Simulation summary

Q: What does PW91 give for a two-dimensional crystal of MnFeTe2 (in-plane uniaxial ε = +1%, ⊥ shortest lattice translation)?
A: The total magnetic moment per atom is 1.0 μ_B/atom.

Q: What does DFT (PBEsol) give for CdHgS2 (P-4m2)?
A: The incompressibility is 61 GPa.

Q: What does DFT (r2SCAN) give for BaPbZr2O6 (Pmm2, No. 25)?
A: The computed energy band gap is 3.9 eV.

Task: estimate the DFT (PBE) result for Na6MnSi3P (P63mc).
Answer: formation energy per atom 0.1 eV/atom

Q: What does PET-OMat-S (machine-learned potential) give for PtPdNi2Ge4 (Pm, No. 6)?
A: The softest optical mode frequency at q = 0 (negative if unstable) is 77.57 cm^-1.

Q: What does SevenNet-l3i5 (machine-learned potential) give for In4AlN5 (R-3m)?
A: The formation energy per atom is 0.1 eV/atom.

Task: estimate the rev-vdW-DF2 result for BiSbS3 (R3m, No. 160).
Answer: incompressibility 36 GPa

Task: estimate the DFT (PBEsol) result for ordered In0.5Al0.5Sb (P-4m2, No. 115) (+1.6% strain applied along the [001] axis).
Answer: computed smallest valence-to-conduction band gap at the same k-point 0.480 eV

Q: What does DFT (r2SCAN) give for a two-dimensional crystal of SnPt2S2Te3Se (-1.2% uniaxial strain along the shortest lattice vector) (remark: doubtful)?
A: The electron affinity is 4.2 eV.

Task: estimate the DFT (PBE) result for Ru4Sn3Si (R3).
Answer: density 9.858 g/cm³, average nearest-neighbor distance 2.533 angstrom, lattice parameter a 7.327 angstrom, cell length c 8.571 angstrom and mean distance d_avg of the 13 nearest atoms from the Sn site 2.948 angstrom

Task: estimate the MACE-MPA-0 (machine-learned potential) result for Li6NiPb2 (P-62m, No. 189).
Answer: incompressibility 28 GPa

Q: What does rigid-ion Morse (force field) give for tetragonal rutile SnO2 (+2.4% biaxial strain parallel to (110))?
A: The softest optical mode frequency at q = 0 (negative if unstable) is 164.6 cm^-1.